Within LAK on r²SCAN geometries, an O atom (bonded to 3 In and 1 Zn; 3.11 Å from the defect) at an O vacancy holding one H (charge +1; as H on metal; the missing O was bonded to 1 In and 2 Zn; nearest metals In at 1.8 Å, Zn at 2.1 Å, Zn at 2.7 Å, In at 3.6 Å and In at 3.6 Å) in amorphous In-Zn oxide (In:Zn = 5:1) (remark: such values missed their lab check; a learned potential made the glass) is found to have a ¹⁷O C_Q of -1.79 MHz. the reaction CN* → C* + N* on Ru/Si-terminated CsCl-type RuSi(110) was studied in RPBE//rev-vdW-DF2, where its Ea from the adsorbed reactant equals 2.62 eV.